Computed values

With MS2, we obtain for scandium niobate [C2/c, monoclinic] (remark: doubtful: it includes the strain energy of another functional's geometry) an energy difference ΔE with respect to the P$\bar{4}$m2 phase of -127.1 meV/atom.